Calculated properties

Compound  Case  Method  Remark  log10(k/s⁻¹) from the adsorbed state at 300 °C  log10(k/s⁻¹) from the adsorbed state at 400 °C
(101) face of α-cristobalite (SiO₂) bearing 4.9 single silanols (≡Si–OH) per square nanometre  reaction Si-O-H* + GaMe3 → Si-O-GaMe2* + CH4 (next cycle's ligand exchange; following O-H* + SiCl4 → O-SiCl3* + HCl and then O-SiCl3* + H2O → O-SiCl2(OH)* + HCl and then O-SiCl2(OH)* + H2O → O-SiCl(OH)2* + HCl and then O-SiCl(OH)2* + H2O → O-Si(OH)3* + HCl; the grafted Si is bonded to one O of the surface), periodic cell with a 1.63 nm² cross section  transition-state theory on HSE06-D3(BJ)//r²SCAN+rVV10 with a CCSD(T) cluster correction  r2SCAN+rVV10 missed its lab check on barriers  5.4  6.5